Calculated properties

| formula | case | method | remark | result |
|---|---|---|---|---|
| MgZnO2 (Pmc2₁) with 12.5% Zr substitution for Mg (2.6×10²¹ cm⁻³) | ordered alloy, neutral dopants (periodic supercell), pristine r2SCAN lattice, site symmetry Cs, spin-orbit coupling excluded | LAK on r2SCAN geometries | not checked against measurements; the host is distorted throughout the cell; another form is close in energy, and other methods may prefer it | shift of the valence band maximum on doping, referenced to the host atomic cores -0.198 eV; remaining spectral weight at the top of the valence band 74 %; Zr contribution to the valence band maximum 0.3 % |
| 4H-SiC (P63mc) with Bi on 0.781% of the Si sites (3.8×10²⁰ cm⁻³) | periodic array of neutral dopants, site beside 4 C (quasi-cubic), at the undoped r2SCAN lattice, site symmetry 3m, no spin-orbit coupling | DFT-r2SCAN | not checked against measurements; another form is close in energy, and other methods may prefer it | shift of the valence band maximum on doping, referenced to the host atomic cores -0.007 eV; remaining spectral weight at the top of the valence band 98 %; Bi contribution to the valence band maximum 0.4 %; minority-minus-majority spin splitting of the valence band maximum (VBM) 0.006 eV; CBM shift upon doping, with host-core alignment -0.008 eV; conduction-band-edge spectral weight after doping 82 % |